Computed values

- quartz (silicon dioxide) (P3_221), C_O, charge -1, spin 1/2, about C1 symmetry, nucleus: O with 2 Si at 1.59 to 1.65 Å, 2.82 Å from the atom with the most spin: PBEsol on HSE06 geometries isotropic ¹⁷O hyperfine coupling a -14.9 MHz, axial ¹⁷O hyperfine coupling b (A∥ = a + 2b) -4.07 MHz, quadrupole coupling eQVzz/h of ¹⁷O -4.75 MHz, net spin on the atom (in its Voronoi cell) 0.028 electrons
- monoclinic hafnia (P2_1/c), Sc_Hf, charge 0, spin 1/2, about C1 symmetry, nucleus: O with 3 Hf at 2.03 to 2.16 Å, 2.77 Å from the atom with the most spin: HSE06 (remark: a lower, rearranged state exists) isotropic ¹⁷O hyperfine coupling a -8.25 MHz, axial ¹⁷O hyperfine coupling b (A∥ = a + 2b) -8.89 MHz, quadrupole coupling eQVzz/h of ¹⁷O -1.19 MHz, field-gradient asymmetry η 0.56, net spin on the atom (in its Voronoi cell) 0.050 electrons, net s spin on the atom (in its PAW sphere) 0.001 electrons